Simulation summary

ZrHfSi (Ima2) by PBEsol => density of states within about 0.4 eV of the Fermi energy 0.519 states/eV per atom, max. Γ phonon freq. (computed cell) 348.7 1/cm, mixing energy relative to Hf$_2$Si and Zr$_2$Si in the I4/mcm structure 2.459 meV per atom